Relaxed structures from a DFT study of P on S's site at the S core of the 30° Shockley partial in ZnS (F-43m)

They can include metastable forms and reference structures, such as a clean host or a free molecule. Learned potentials proposed many of the starting structures, and made any amorphous part.

The defect in the dipole's cell (PS287Zn288, charge +2, net moment 1 μB), relaxed in r2SCAN:
576
Lattice="20.4859 -18.6917 0.9476 19.2474 18.6917 -1.1336 0 0 15.2456" pbc="T T T"
Zn 12.67 9.693 -0.477
Zn 25.903 9.779 -0.502
S 12.695 12.045 -0.467
S 25.929 12.102 -0.451
S 21.535 5.831 -0.368
Zn 17.088 6.574 -0.384
Zn 23.718 6.641 -0.417
S 17.093 8.913 -0.406
S 23.714 8.965 -0.428
Zn 19.296 9.704 -0.391
S 19.321 12.04 -0.365
Zn 14.916 12.801 -0.387
Zn 21.522 12.839 -0.383
Zn 21.585 3.504 -0.289
S 21.569 15.173 -0.314
Zn 17.187 15.933 -0.287
S 24.004 -0.4 -0.085
Zn 19.586 0.378 -0.103
Zn 26.135 0.442 -0.113
Zn 17.571 -2.766 0.113
Zn 24.195 -2.736 0.106
S 15.398 -3.553 0.246
S 28.749 -3.432 0.211
Zn 15.456 -5.881 0.296
Zn 28.735 -5.815 0.296
S 13.279 -6.701 0.436
S 11.072 -9.723 0.506
Zn 30.991 -2.773 0.542
Zn 8.892 -5.812 0.611
S 35.45 -3.546 0.635
Zn 11.233 -2.833 0.637
S 8.968 -3.473 0.71
Zn 4.522 -2.714 0.784
S 31.177 -0.399 0.823
S 37.782 -0.417 0.773
Zn 35.61 0.376 0.819
P 11.981 -0.622 0.943
S 4.61 -0.374 0.882
Zn 2.429 0.412 0.932
Zn 8.651 0.525 0.966
S 35.746 2.704 1.003
Zn 4.816 3.532 1.093
Zn 31.46 3.592 1.13
S 9.295 2.704 1.152
S 31.437 5.886 1.206
Zn 7.099 6.629 1.226
Zn 29.245 0.625 1.318
S 29.242 2.869 1.356
Zn 11.591 3.346 1.365
S 11.547 5.731 1.364
Zn 26.999 6.671 1.37
S 13.769 8.895 1.434
S 26.989 8.975 1.393
S 16.011 2.667 1.53
S 18.203 5.79 1.529
S 24.828 5.849 1.485
Zn 13.752 6.543 1.459
Zn 20.401 6.588 1.534
S 20.399 8.922 1.513
Zn 15.98 9.678 1.496
Zn 22.594 9.725 1.482
S 16.01 12.022 1.518
S 22.612 12.055 1.515
Zn 18.219 12.81 1.543
Zn 24.808 12.854 1.462
S 22.703 2.711 1.624
Zn 18.236 3.453 1.595
Zn 24.859 3.535 1.555
S 18.27 15.15 1.613
Zn 20.479 15.955 1.6
Zn 16.201 0.367 1.697
S 20.697 -0.412 1.813
S 27.308 -0.381 1.819
Zn 22.866 0.39 1.801
S 13.894 -0.656 1.946
S 23.086 -15.946 2.035
S 18.689 -3.524 2.025
S 25.352 -3.482 2.03
Zn 20.873 -2.742 1.983
Zn 18.706 -15.183 2.076
S 25.369 -12.822 2.109
Zn 20.964 -12.057 2.111
S 20.985 -9.722 2.136
Zn 23.187 -8.941 2.124
S 23.184 -6.599 2.092
Zn 18.749 -5.857 2.116
Zn 25.386 -5.834 2.118
Zn 27.561 -2.746 2.079
S 18.761 -12.853 2.151
Zn 14.407 -12.069 2.243
S 27.616 -9.714 2.174
Zn 16.586 -8.969 2.204
S 16.561 -6.645 2.203
S 29.849 -6.597 2.218
Zn 14.284 -2.973 2.216
S 14.391 -9.76 2.301
Zn 29.832 -8.962 2.261
Zn 9.948 -8.982 2.427
Zn 12.166 -6.064 2.384
Zn 32.077 -5.878 2.382
S 9.931 -6.676 2.497
S 12.162 -3.793 2.499
S 32.115 -3.518 2.45
Zn 34.358 -2.774 2.544
Zn 7.805 -2.739 2.616
S 5.597 -3.512 2.671
S 34.487 -0.427 2.714
Zn 38.883 0.386 2.689
S 1.33 -0.396 2.83
S 7.789 -0.407 2.82
Zn 5.64 0.421 2.829
Zn 32.354 0.423 2.752
Zn 34.694 3.51 2.921
S 32.477 2.731 3.02
S 5.92 2.75 2.997
Zn 8.167 3.485 3.086
S 8.21 5.829 3.128
Zn 30.335 6.655 3.129
S 10.452 8.921 3.224
S 12.74 2.625 3.339
Zn 28.101 3.63 3.275
S 28.124 5.916 3.265
Zn 10.442 6.559 3.252
Zn 12.667 9.683 3.332
Zn 25.885 9.746 3.311
S 12.693 12.037 3.343
S 14.889 5.788 3.378
S 21.524 5.817 3.441
Zn 17.094 6.572 3.432
Zn 23.707 6.624 3.394
S 17.092 8.91 3.405
S 23.697 8.945 3.383
Zn 19.294 9.7 3.42
S 19.315 12.036 3.445
S 25.887 12.061 3.359
Zn 14.914 12.797 3.424
Zn 21.516 12.834 3.427
S 19.383 2.694 3.514
S 25.985 2.744 3.464
Zn 14.928 3.452 3.456
Zn 21.569 3.489 3.515
S 21.559 15.168 3.496
Zn 17.187 15.93 3.526
S 17.31 -0.424 3.648
S 24 -0.402 3.719
Zn 19.517 0.365 3.67
Zn 26.131 0.44 3.695
Zn 21.988 -15.166 3.944
S 22.002 -3.504 3.901
Zn 17.57 -2.75 3.918
Zn 24.193 -2.738 3.916
S 10.928 -0.598 3.856
Zn 12.964 0.354 3.933
S 19.781 -15.972 3.975
S 22.058 -12.831 4.012
Zn 24.266 -12.046 4.014
S 24.299 -9.704 4.031
Zn 19.88 -8.954 4.046
S 19.863 -6.62 4.022
S 26.522 -6.578 4.034
Zn 22.058 -5.843 3.992
S 28.749 -3.434 4.022
S 15.474 -12.862 4.143
Zn 17.678 -12.07 4.067
S 17.682 -9.743 4.106
Zn 26.508 -8.933 4.07
Zn 15.458 -5.916 4.134
Zn 28.735 -5.816 4.105
S 15.426 -3.592 4.107
Zn 13.292 -9.028 4.235
S 11.068 -9.733 4.321
S 13.285 -6.728 4.293
Zn 11.035 -2.822 4.332
Zn 8.844 -5.876 4.419
S 35.449 -3.549 4.447
Zn 30.991 -2.774 4.353
S 8.831 -3.564 4.51
Zn 4.514 -2.722 4.592
S 31.177 -0.399 4.636
S 37.783 -0.42 4.59
Zn 35.611 0.374 4.632
S 4.569 -0.384 4.716
Zn 2.402 0.412 4.754
Zn 9.072 0.36 4.758
S 35.746 2.702 4.816
Zn 4.81 3.535 4.902
Zn 31.461 3.595 4.944
S 9.306 2.695 4.98
S 31.437 5.889 5.022
Zn 7.101 6.627 5.025
Zn 29.246 0.627 5.129
S 29.243 2.872 5.169
Zn 11.558 3.408 5.197
S 11.552 5.771 5.175
Zn 27.005 6.68 5.182
S 13.774 8.906 5.246
S 27.003 8.986 5.204
S 18.226 5.817 5.344
S 24.834 5.853 5.295
Zn 13.763 6.556 5.276
Zn 20.42 6.604 5.347
S 20.405 8.934 5.325
Zn 15.984 9.683 5.308
Zn 22.598 9.731 5.295
S 16.012 12.027 5.33
S 22.609 12.059 5.327
Zn 24.805 12.859 5.274
S 16.097 2.699 5.373
S 22.704 2.715 5.429
Zn 18.288 3.487 5.421
Zn 24.86 3.538 5.363
Zn 18.222 12.812 5.355
S 18.274 15.151 5.426
Zn 20.484 15.955 5.415
S 20.677 -0.402 5.59
S 27.308 -0.379 5.626
Zn 16.316 0.377 5.61
Zn 22.852 0.392 5.596
S 14.175 -0.442 5.729
S 23.078 -15.946 5.845
S 18.687 -3.512 5.833
S 25.352 -3.479 5.839
Zn 20.869 -2.731 5.793
Zn 18.705 -15.184 5.889
S 25.367 -12.819 5.917
Zn 20.965 -12.058 5.924
S 20.987 -9.722 5.948
Zn 23.188 -8.94 5.935
S 23.186 -6.598 5.902
Zn 18.752 -5.846 5.928
Zn 25.386 -5.831 5.927
Zn 27.56 -2.743 5.888
S 18.762 -12.855 5.964
S 27.616 -9.714 5.979
Zn 16.591 -8.972 6.026
S 16.572 -6.651 6.035
S 29.85 -6.599 6.025
Zn 14.264 -2.769 5.969
Zn 14.407 -12.064 6.066
S 14.394 -9.755 6.138
Zn 29.833 -8.965 6.062
Zn 9.963 -8.952 6.239
Zn 12.16 -5.898 6.174
Zn 32.077 -5.878 6.192
S 12.125 -3.596 6.214
S 9.953 -6.643 6.305
S 32.115 -3.518 6.261
Zn 34.359 -2.775 6.356
Zn 7.789 -2.709 6.431
S 5.586 -3.508 6.486
S 34.487 -0.428 6.528
Zn 38.886 0.385 6.508
S 7.836 -0.382 6.566
Zn 5.694 0.426 6.605
Zn 32.355 0.425 6.565
S 1.332 -0.397 6.661
Zn 34.696 3.509 6.735
S 32.478 2.733 6.833
S 5.919 2.759 6.8
Zn 8.163 3.498 6.861
S 8.207 5.847 6.932
Zn 30.342 6.679 6.942
S 10.452 8.94 7.033
S 12.748 2.689 7.14
Zn 28.105 3.642 7.086
S 28.132 5.93 7.077
Zn 10.434 6.58 7.059
Zn 12.669 9.692 7.143
Zn 25.897 9.76 7.119
S 14.902 5.81 7.193
Zn 17.106 6.587 7.244
Zn 23.724 6.638 7.205
S 17.1 8.924 7.218
S 23.709 8.958 7.194
Zn 19.302 9.711 7.233
S 12.696 12.045 7.155
S 25.897 12.075 7.167
Zn 14.918 12.801 7.236
Zn 21.524 12.843 7.241
S 19.425 2.713 7.337
S 25.99 2.752 7.274
Zn 14.95 3.471 7.256
Zn 21.601 3.509 7.333
S 21.543 5.835 7.255
S 19.323 12.046 7.259
S 21.571 15.176 7.313
Zn 17.192 15.932 7.34
S 17.438 -0.407 7.521
S 24 -0.395 7.518
Zn 19.605 0.387 7.507
Zn 26.132 0.447 7.5
Zn 12.993 0.383 7.563
S 22.004 -3.499 7.707
Zn 17.568 -2.735 7.733
Zn 24.195 -2.731 7.725
S 19.782 -15.972 7.787
Zn 21.988 -15.167 7.756
S 22.06 -12.831 7.824
Zn 24.267 -12.044 7.824
S 24.301 -9.701 7.842
S 19.87 -6.617 7.831
S 26.523 -6.573 7.842
Zn 22.063 -5.838 7.803
S 28.748 -3.428 7.831
S 10.97 -0.527 7.81
Zn 17.684 -12.072 7.881
S 17.692 -9.747 7.922
Zn 19.886 -8.951 7.858
Zn 26.509 -8.928 7.875
Zn 15.447 -5.856 7.93
Zn 28.735 -5.81 7.911
S 15.397 -3.533 7.866
S 15.48 -12.864 7.957
Zn 13.282 -8.946 8.04
S 11.075 -9.706 8.135
S 13.256 -6.63 8.089
Zn 11.03 -2.746 8.13
Zn 8.851 -5.853 8.22
Zn 30.991 -2.77 8.163
S 8.844 -3.543 8.312
S 35.453 -3.545 8.26
Zn 4.526 -2.708 8.406
S 31.173 -0.395 8.446
S 37.786 -0.419 8.408
Zn 35.614 0.374 8.445
S 4.627 -0.37 8.526
Zn 9.048 0.416 8.485
Zn 2.446 0.409 8.568
S 35.751 2.701 8.628
Zn 4.812 3.536 8.703
S 9.288 2.739 8.777
Zn 31.462 3.604 8.754
S 31.44 5.9 8.832
Zn 7.095 6.645 8.823
Zn 29.243 0.634 8.94
S 29.244 2.879 8.98
Zn 11.545 3.429 8.979
S 11.547 5.796 8.981
Zn 27.016 6.698 8.995
S 27.014 9.005 9.016
S 24.847 5.867 9.108
Zn 13.761 6.57 9.082
S 13.777 8.919 9.057
S 20.415 8.944 9.137
Zn 15.988 9.692 9.12
Zn 22.609 9.743 9.105
S 16.018 12.035 9.143
S 22.625 12.071 9.139
Zn 24.821 12.873 9.084
S 16.109 2.708 9.18
S 22.726 2.726 9.246
Zn 18.3 3.494 9.23
Zn 24.878 3.552 9.178
S 18.235 5.826 9.156
Zn 20.429 6.614 9.158
Zn 18.229 12.819 9.169
S 18.283 15.157 9.24
Zn 20.495 15.959 9.23
S 14.179 -0.428 9.449
S 20.734 -0.399 9.421
S 27.305 -0.374 9.436
Zn 16.333 0.384 9.42
Zn 22.895 0.403 9.417
S 18.696 -3.514 9.638
Zn 20.877 -2.73 9.603
S 23.083 -15.946 9.655
Zn 18.71 -15.185 9.703
S 25.367 -12.816 9.728
Zn 20.971 -12.057 9.737
Zn 23.193 -8.938 9.748
S 23.188 -6.595 9.714
Zn 18.755 -5.845 9.734
Zn 25.389 -5.829 9.74
S 25.352 -3.475 9.651
Zn 27.561 -2.739 9.7
S 18.769 -12.856 9.778
S 20.992 -9.721 9.76
S 27.615 -9.699 9.787
Zn 16.591 -8.956 9.827
S 16.568 -6.634 9.821
S 29.849 -6.581 9.834
Zn 14.28 -2.743 9.765
Zn 14.406 -12.045 9.867
S 14.392 -9.733 9.924
Zn 29.828 -8.942 9.865
Zn 32.079 -5.87 10.002
Zn 12.152 -5.819 10.003
Zn 9.971 -8.924 10.053
S 9.959 -6.61 10.116
S 12.105 -3.497 10.059
S 32.116 -3.511 10.071
Zn 34.359 -2.771 10.166
Zn 7.82 -2.703 10.235
S 5.614 -3.49 10.3
S 34.485 -0.425 10.338
Zn 38.902 0.385 10.319
S 7.933 -0.364 10.384
Zn 5.753 0.427 10.422
Zn 32.353 0.427 10.373
S 1.354 -0.393 10.47
Zn 34.696 3.514 10.541
S 32.479 2.736 10.64
S 5.92 2.762 10.608
Zn 8.141 3.542 10.643
S 8.199 5.881 10.737
Zn 10.42 6.63 10.842
Zn 30.343 6.684 10.752
S 10.448 8.976 10.838
S 12.726 2.694 10.921
Zn 28.108 3.647 10.899
S 28.134 5.936 10.89
Zn 25.907 9.78 10.931
Zn 14.938 3.475 11.043
S 14.899 5.814 10.998
Zn 23.73 6.649 11.016
S 17.103 8.928 11.028
S 23.719 8.971 11.006
Zn 12.672 9.705 10.953
Zn 19.306 9.715 11.043
S 12.698 12.055 10.966
S 25.918 12.1 10.981
Zn 14.92 12.806 11.047
S 19.434 2.719 11.148
S 25.995 2.756 11.091
Zn 21.609 3.517 11.143
S 21.549 5.843 11.067
Zn 17.106 6.59 11.051
S 19.331 12.051 11.071
Zn 21.533 12.848 11.053
S 21.589 15.182 11.127
Zn 17.191 15.935 11.149
Zn 13.03 0.371 11.247
S 17.473 -0.408 11.319
S 24.01 -0.393 11.347
Zn 19.632 0.394 11.313
Zn 26.141 0.449 11.32
S 22.005 -3.498 11.523
Zn 17.58 -2.736 11.536
Zn 24.197 -2.731 11.54
S 19.79 -15.972 11.601
Zn 21.998 -15.169 11.569
S 22.066 -12.833 11.638
Zn 24.274 -12.046 11.639
S 19.868 -6.615 11.641
Zn 22.062 -5.837 11.615
S 28.749 -3.428 11.644
Zn 17.683 -12.066 11.688
S 17.689 -9.739 11.724
S 24.305 -9.703 11.656
Zn 19.886 -8.949 11.667
Zn 26.513 -8.929 11.692
S 26.524 -6.574 11.657
Zn 15.46 -5.857 11.728
Zn 28.737 -5.811 11.728
S 15.412 -3.537 11.657
S 15.479 -12.858 11.757
Zn 13.287 -8.954 11.834
S 11.076 -9.7 11.945
S 13.27 -6.64 11.87
Zn 8.874 -5.82 12.036
Zn 30.991 -2.77 11.975
Zn 11.082 -2.705 12.032
S 8.889 -3.493 12.132
S 35.453 -3.541 12.07
Zn 4.548 -2.708 12.224
S 37.785 -0.416 12.211
S 4.661 -0.368 12.333
S 31.176 -0.396 12.256
Zn 35.613 0.377 12.253
Zn 9.02 0.479 12.275
S 11.133 -0.387 12.357
Zn 2.466 0.408 12.378
S 35.749 2.705 12.436
Zn 4.824 3.531 12.522
S 9.264 2.788 12.563
Zn 31.463 3.599 12.563
S 31.44 5.894 12.639
Zn 7.103 6.64 12.65
Zn 11.506 3.541 12.711
Zn 29.246 0.631 12.753
S 29.245 2.876 12.791
S 11.534 5.868 12.764
Zn 27.011 6.696 12.807
S 27.009 9.004 12.828
S 24.841 5.865 12.921
Zn 13.767 6.581 12.886
S 13.779 8.928 12.867
S 20.416 8.946 12.948
Zn 15.991 9.693 12.931
Zn 22.61 9.745 12.917
Zn 24.829 12.875 12.901
S 16.108 2.716 12.971
Zn 18.299 3.502 13.032
Zn 24.87 3.549 12.991
S 18.232 5.83 12.965
Zn 20.427 6.616 12.968
S 16.018 12.035 12.953
S 22.632 12.075 12.952
Zn 18.228 12.818 12.978
S 18.279 15.156 13.048
Zn 20.489 15.959 13.035
S 22.716 2.722 13.062
S 14.278 -0.445 13.184
Zn 16.383 0.405 13.199
Zn 22.881 0.399 13.238
S 20.714 -0.4 13.252
S 27.31 -0.377 13.254
Zn 20.873 -2.732 13.418
S 23.095 -15.948 13.471
Zn 18.71 -15.183 13.511
S 25.375 -12.822 13.546
Zn 20.968 -12.057 13.546
S 23.186 -6.597 13.526
Zn 18.753 -5.848 13.545
S 18.689 -3.516 13.454
S 25.353 -3.478 13.464
Zn 27.562 -2.742 13.513
S 18.765 -12.853 13.586
S 20.989 -9.721 13.571
S 27.618 -9.704 13.607
Zn 16.59 -8.96 13.635
Zn 23.191 -8.94 13.559
S 16.565 -6.637 13.629
Zn 25.388 -5.831 13.553
Zn 14.311 -2.744 13.567
Zn 14.408 -12.057 13.672
S 14.394 -9.747 13.72
Zn 29.834 -8.954 13.694
S 29.85 -6.589 13.652
Zn 12.177 -5.903 13.8
Zn 32.078 -5.873 13.816
Zn 9.967 -8.93 13.866
S 9.962 -6.614 13.929
S 12.175 -3.596 13.865
S 32.115 -3.513 13.884
Zn 34.359 -2.771 13.978
S 5.637 -3.485 14.122
Zn 7.85 -2.723 14.077
S 34.486 -0.425 14.147
Zn 38.893 0.388 14.123
S 7.966 -0.365 14.217
Zn 32.354 0.424 14.184
Zn 12.427 0.48 14.227
S 1.343 -0.394 14.264
Zn 5.745 0.415 14.251
S 5.934 2.751 14.434
Zn 34.695 3.512 14.352
S 32.478 2.733 14.452
Zn 8.158 3.531 14.475
S 12.649 2.761 14.618
S 8.21 5.861 14.568
Zn 30.338 6.664 14.56
Zn 28.104 3.636 14.709
S 28.127 5.923 14.699
Zn 10.442 6.581 14.699
S 10.453 8.94 14.666
Zn 14.898 3.444 14.813
S 14.88 5.79 14.804
S 25.989 2.747 14.901
S 19.402 2.703 14.961
S 17.407 -0.432 15.145
S 22.003 -3.504 15.334
S 19.787 -15.97 15.41
Zn 21.995 -15.167 15.378
S 22.062 -12.832 15.448
Zn 24.27 -12.046 15.449
Zn 22.059 -5.842 15.426
Zn 17.68 -12.068 15.498
S 17.684 -9.741 15.535
S 24.301 -9.704 15.467
Zn 19.881 -8.952 15.477
Zn 26.51 -8.933 15.508
S 19.864 -6.618 15.453
S 26.523 -6.578 15.469
S 15.476 -12.861 15.568
Zn 13.293 -9.007 15.643
